Within LDA (VWN), RhPdIn<sub>2</sub> (Fm-3m, cubic) (remark: doubtful: it includes the strain energy of another functional's geometry) is found to have an energy relative to the P4/mmm (form 1) phase of 4.59 meV atom⁻¹.